When the Ba2Y2Ge2O (100) surface in I4/mmm (7.0 Å film) is calculated with PBEsol, the work function Φ is 2.90 eV.
When a (110) thin film of MgAuIn (about 9 Å thick) is calculated with HSE06, the work function Φ is 4.09 eV.
When the (11-20) surface of SrNiGe2 in R-3m (6.0 Å film) is calculated with PBEsol, the work function Φ is 3.43 eV.
We ran MGGAC on the (11-20) surface of MgYNi2Si2 in P-3m1 (8.1 Å film) and found that its work function Φ is 4.23 eV.
When the CrNiP (010) surface in Pnma (3.5 Å film) is calculated with r2SCAN (remark: not the ground state; doubtful), the work function Φ is 4.44 eV.
When the (110) surface of WCrFeAl in F-43m (6.2 Å film) is calculated with r2SCAN (remark: doubtful), the work function Φ is 4.82 eV.
We ran HISS on the CuAl5 (101) surface in P4/mmm (5.4 Å film) and found that its work function Φ is 4.25 eV.
We ran PBEsol on the Ti4InSnC2 (11-20) surface in P-6m2 (4.7 Å film) and found that its work function Φ is 3.72 eV.
When the Mn2Ge (100) surface in I4/mmm (8.8 Å film) is calculated with HSE06, the work function Φ is 3.99 eV.
We ran HSE06 on the Ge2C (100) surface in I-4m2 (7.0 Å film) and found that its work function Φ is 4.48 eV.
We ran LDA on the B2 TiRu (110) surface (6.5 Å film) and found that its work function Φ is 4.51 eV.
We ran HSE06 on the VW (100) surface in P4/nmm (9.2 Å film) and found that its work function Φ is 4.00 eV.
We ran HISS on the WGeAs (010) surface in C2/m (8.1 Å film) (remark: doubtful) and found that its work function Φ is 5.05 eV.
We ran r²SCAN+rVV10 on a 2D sheet of 1T-chromium ditelluride in P-3m1 (3 layers) and found that its work function Φ is 5.52 eV.
When the Ag4CuIn3 (11-20) surface in P3m1 (4.6 Å film) is calculated with r2SCAN, the work function Φ is 4.44 eV.
We ran r2SCAN on the Fe4Ir (110) surface in I4/m (13.7 Å film) and found that its work function Φ is 3.83 eV.
When the La3P2S (11-20) surface in P-3m1 (6.3 Å film) is calculated with r²SCAN+SOC, the work function Φ is 2.75 eV.
We ran r2SCAN on the Co2PdNi2 (101) surface in I4/mmm (10.0 Å film) and found that its work function Φ is 4.47 eV.
When the Pd2NiTe4 (010) surface in C2/m (10.2 Å film) is calculated with r2SCAN, the work function Φ is 4.76 eV.
We ran HSE06 on the (100) surface of NbRhPtCu in I-4m2 (7.8 Å film) and found that its work function Φ is 4.49 eV.
When the SrMg2Ag (001) surface in Cmcm (4.2 Å film) is calculated with r2SCAN, the work function Φ is 2.93 eV.
We ran AM05 on the Ti3In3Al2 (10-10) surface in P-62m (6.4 Å film) and found that its work function Φ is 3.43 eV.
We ran r²SCAN+SOC on the Ba3Pd2Zn4 (001) surface in C2/m (8.8 Å film) and found that its work function Φ is 2.67 eV.
We ran r2SCAN on the YCuSi (11-20) surface in P-6m2 (16.3 Å film) and found that its work function Φ is 3.97 eV.
We ran HISS on the LaZnGa3 (001) surface in P21/m (17.1 Å film) and found that its work function Φ is 4.56 eV.
When the Ta5Cu (110) surface in C2/m (9.6 Å film) is calculated with r²SCAN+SOC, the work function Φ is 3.82 eV.
When the Hf4AuSnN2 (11-20) surface in P-6m2 (8.1 Å film) is calculated with optPBE-vdW, the work function Φ is 3.86 eV.
We ran HSEsol on the Y3Zn2Al3 (010) surface in Cmcm (10.5 Å film) and found that its work function Φ is 3.33 eV.
We ran vdW-DF3-opt2 on a sheet of Hf4ZrSTe9 in Cm (2 layers) and found that its work function Φ is 5.04 eV.
We ran optB88-vdW on the strontium mononitride (110) surface in C2/m (9.0 Å film) and found that its work function Φ is 1.18 eV.
We ran r2SCAN on the Cr3N (11-20) surface in P6322 (6.9 Å film) and found that its work function Φ is 3.73 eV.
We ran r2SCAN on the U2Fe2Sn (100) surface in P4/mbm (7.2 Å film) (remark: doubtful) and found that its work function Φ is 3.21 eV.